Task: estimate the SevenNet-0+D3(BJ) (machine-learned potential) result for orthorhombic MgSiN2 in Pna21 (-3% biaxial strain in the (100) plane).
Answer: strain energy 20.27 meV atom⁻¹ and half-trace of the in-plane stress tensor (compression negative) -10.37 GPa

Task: estimate the LDA result for SnSSe in P6$_{3}$mc, no. 186 (+0.8% biaxial strain in the (0001) plane).
Answer: strain energy 1.256 meV atom⁻¹ and half-trace of the in-plane stress tensor (compression negative) 1.084 GPa

Task: estimate the GGA-PBEsol result for the gallium aluminum phosphide Ga$_{2}$AlP$_{3}$ in P3m1, no. 156 (-2.4% uniaxial strain along [1-100]).
Answer: strain energy 4.868 meV atom⁻¹ and longitudinal stress in uniaxial tension (+) or compression (−) -3.194 GPa

Task: estimate the PET-OMAD-S (machine-learned potential) result for GeSi$_{2}$ in P3m1, no. 156 (-2.4% biaxial strain in the (11-20) plane).
Answer: strain energy 12.47 meV atom⁻¹ and half-trace of the in-plane stress tensor (compression negative) -4.005 GPa

Task: estimate the PET-MAD-S 1.6 (machine-learned potential) result for PaIr3 in Pm-3m (+2.4% biaxial strain in the (001) plane).
Answer: strain energy 26.13 meV atom⁻¹ and half-trace of the in-plane stress tensor (compression negative) 9.757 GPa

Task: estimate the optB88-vdW result for BeZnO2 in Pmn21 (-3% biaxial strain in the (001) plane).
Answer: strain energy 12.18 meV atom⁻¹ and half-trace of the in-plane stress tensor (compression negative) -7.803 GPa

Task: estimate the MACE-MPA-0 (machine-learned potential) result for GeSiN$_{2}$O in P2$_{1}$, no. 4 (+0.75% biaxial strain in the (010) plane).
Answer: strain energy 1.042 meV atom⁻¹ and half-trace of the in-plane stress tensor (compression negative) 1.679 GPa

Q: What does MACE-MPA-0+D3(BJ) (machine-learned potential) give for SnSi$_{7}$C$_{8}$ in P3m1, no. 156 (-2% uniaxial strain along [0001])?
A: The strain energy is 7.064 meV atom⁻¹ and the longitudinal stress in uniaxial tension (+) or compression (−) is -10.50 GPa.

Task: estimate the PET-OMat-S (machine-learned potential) result for an ultrathin sheet of Ta$_{3}$S$_{5}$Te (+2% biaxial strain in its plane).
Answer: strain energy 8.006 meV atom⁻¹ and average in-plane stress (tensile positive) 1.801 N/m

Task: estimate the SevenNet-0 (machine-learned potential) result for CoNi$_{3}$Al$_{4}$ intermetallic in Im$\bar{3}$m, no. 229 (+0.5% biaxial strain in the (001) plane).
Answer: strain energy 0.181 meV atom⁻¹ and half-trace of the in-plane stress tensor (compression negative) 0.493 GPa

Task: estimate the GGA-PBEsol result for the cadmium zinc telluride CdZnTe$_{2}$ in P3m1, no. 156 (-3% biaxial strain in the (0001) plane).
Answer: strain energy 15.74 meV atom⁻¹ and half-trace of the in-plane stress tensor (compression negative) -2.744 GPa

Q: What does GGA-PBEsol give for Ti2Nb2CN3 in Pmmm (-1% biaxial strain in the (100) plane)?
A: The strain energy is 4.457 meV atom⁻¹ and the half-trace of the in-plane stress tensor (compression negative) is -6.431 GPa.

Task: estimate the SevenNet-0+D3(BJ) (machine-learned potential) result for 1T-SnSe$_{2}$ (-1.5% biaxial strain in the (0001) plane).
Answer: strain energy 3.472 meV atom⁻¹ and half-trace of the in-plane stress tensor (compression negative) -1.521 GPa

Q: What does PET-MAD-S 1.6+D3(BJ) (machine-learned potential) give for the lanthanum lutetium scandium oxide La$_{4}$LuSc$_{3}$O$_{12}$ in P$\bar{1}$, no. 2 (+1.5% shear strain between [010] and [100])?
A: The strain energy is 0.783 meV atom⁻¹ and the τ is 1.234 GPa.

Q: What does PET-MAD-S 1.6 (machine-learned potential) give for o-HfO$_{2}$ in Pca2$_{1}$, no. 29 (+2% biaxial strain in the (001) plane, other dimensions held)?
A: The strain energy is 13.79 meV atom⁻¹ and the half-trace of the in-plane stress tensor (compression negative) is 9.073 GPa.

Q: What does MACE-MPA-0 (machine-learned potential) give for KInP$_{2}$S$_{7}$ in C2, no. 5 (-1.5% biaxial strain in the (010) plane)?
A: The strain energy is 1.460 meV atom⁻¹ and the half-trace of the in-plane stress tensor (compression negative) is -0.595 GPa.

Task: estimate the PET-OMat-S (machine-learned potential) result for NbCo$_{2}$ intermetallic in Fd$\bar{3}$m, no. 227 (+1% biaxial strain in the (111) plane).
Answer: strain energy 3.152 meV atom⁻¹ and half-trace of the in-plane stress tensor (compression negative) 3.857 GPa

Task: estimate the PET-MAD-S 1.6 (machine-learned potential) result for D023 HfAl$_{3}$ (+1.5% biaxial strain in the (100) plane).
Answer: strain energy 4.666 meV atom⁻¹ and half-trace of the in-plane stress tensor (compression negative) 2.982 GPa

Task: estimate the GGA-PBEsol result for tetragonal WO3 in P4/ncc (+3.6% biaxial strain in the (001) plane, other dimensions held).
Answer: strain energy 26.76 meV atom⁻¹ and half-trace of the in-plane stress tensor (compression negative) 11.85 GPa

Q: What does GGA-PBEsol give for GeSiO$_{4}$ in I$\bar{4}$, no. 82 (-1.2% biaxial strain in the (110) plane)?
A: The strain energy is 1.268 meV atom⁻¹ and the half-trace of the in-plane stress tensor (compression negative) is -0.866 GPa.

Q: What does PET-OMat-S (machine-learned potential) give for Ta$_{6}$CN$_{2}$ in C2/m, no. 12 (-2.4% biaxial strain in the (001) plane)?
A: The strain energy is 16.86 meV atom⁻¹ and the half-trace of the in-plane stress tensor (compression negative) is -8.811 GPa.

Task: estimate the GGA-PBE result for Al$_{5}$PAs$_{3}$Sb in Imm2, no. 44 (-1.2% biaxial strain in the (001) plane).
Answer: strain energy 2.356 meV atom⁻¹ and half-trace of the in-plane stress tensor (compression negative) -1.291 GPa

Task: estimate the GGA-PBEsol result for GaAlAsSb in R3m, no. 160 (+3% biaxial strain in the (0001) plane).
Answer: strain energy 18.14 meV atom⁻¹ and half-trace of the in-plane stress tensor (compression negative) 3.646 GPa

Q: What does PET-OMat-S (machine-learned potential) give for the magnesium lead tin sulfide Mg$_{2}$PbSn$_{2}$S$_{5}$ in I4/mmm, no. 139 (+2% biaxial strain in the (001) plane, other dimensions held)?
A: The strain energy is 7.382 meV atom⁻¹ and the half-trace of the in-plane stress tensor (compression negative) is 2.428 GPa.

Q: What does GGA-PBEsol give for SnSi$_{4}$C$_{5}$ in P3m1, no. 156 (-1.2% biaxial strain in the (0001) plane)?
A: The strain energy is 5.295 meV atom⁻¹ and the half-trace of the in-plane stress tensor (compression negative) is -6.249 GPa.

Task: estimate the MACE-MPA-0 (machine-learned potential) result for an ultrathin sheet of WSeTe (+4.8% biaxial strain in its plane).
Answer: strain energy 67.07 meV atom⁻¹ and average in-plane stress (tensile positive) 6.002 N/m

Task: estimate the MACE-MPA-0+D3(BJ) (machine-learned potential) result for Ba2MnMoO6 in Fm-3m (+4.5% biaxial strain in the (001) plane, other dimensions held).
Answer: strain energy 41.71 meV atom⁻¹ and half-trace of the in-plane stress tensor (compression negative) 9.314 GPa

Task: estimate the CHGNet 0.3.0 (machine-learned potential) result for RuCoNi intermetallic in P2$_{1}$/m, no. 11 (+1% biaxial strain in the (100) plane).
Answer: strain energy 1.513 meV atom⁻¹ and half-trace of the in-plane stress tensor (compression negative) 1.903 GPa

Q: What does WC give for the magnesium zinc oxide MgZnO$_{2}$ in P4/mmm, no. 123 (+3% biaxial strain in the (001) plane)?
A: The strain energy is 12.99 meV atom⁻¹ and the half-trace of the in-plane stress tensor (compression negative) is 6.929 GPa.

Q: What does GGA-PBE give for Pb2ZrTiO6 in Pmm2 (+1.12% shear strain between [100] and [001])?
A: The strain energy is -0.074 meV atom⁻¹ and the τ is -0.036 GPa.

Q: What does GGA-PBEsol give for ScTaPd$_{6}$ intermetallic in P4/mmm, no. 123 (-3% uniaxial strain along [110])?
A: The strain energy is 12.98 meV atom⁻¹ and the longitudinal stress in uniaxial tension (+) or compression (−) is -9.668 GPa.

Task: estimate the GGA-PBEsol result for the barium lead titanium oxide BaPbTi$_{2}$O$_{6}$ in Pmm2, no. 25 (+2% uniaxial strain along [001]).
Answer: strain energy 0.625 meV atom⁻¹ and longitudinal stress in uniaxial tension (+) or compression (−) 0.842 GPa